DFT results

We ran r2SCAN+D3(BJ) on Hg2SO4 in P2/c (+2.4% biaxial strain in the (001) plane) and found that its longest distance from Hg to its first shell of neighbours is 2.245 Å and its strain normal to the (001) plane is -2.880 %.

We ran DFT (r2SCAN) on orthorhombic ZnHg$_4$Se$_4$Te in Imm2, no. 44 and found that its longest distance from Hg to its first shell of neighbours is 2.809 Å.

When monoclinic ordered HgS$_{0.6}$Se$_{0.4}$ in Cm, no. 8 (+1.6% uniaxial strain parallel to [010]) is calculated with DFT (r2SCAN), the longest distance from Hg to its first shell of neighbours is 2.685 Å and the mean transverse strain is -0.615 %.

We ran HSE06+D3 on triclinic C$_{12}$H$_{10}$Cl$_2$HgN$_2$O$_4$ in P$\bar{1}$, no. 2 and found that its longest distance from Hg to its first shell of neighbours is 2.941 Å.

We ran DFT (PBEsol) on monoclinic HgAsP in C2, no. 5 (-3.6% uniaxial strain parallel to [010]) and found that its longest distance from Hg to its first shell of neighbours is 3.635 Å and its mean transverse strain is 3.074 %.

We ran DFT (r2SCAN) on orthorhombic Hg$_3$Cd$_2$S$_2$Te$_3$ in Imm2, no. 44 and found that its longest distance from Hg to its first shell of neighbours is 3.157 Å.